Calculated properties

* rhombohedral Ca2IrRh3 (R-3m, rhombohedral): LDA (VWN) DOS near E_F (about ±0.4 eV) 1.106 states/eV per atom